Calculated properties

* La4PtTe3 (Cmmm): r2SCAN+rVV10 CIELAB lightness L* 52, CIELAB a* 5, CIELAB b* -14, CIE 1976 a,b chroma 15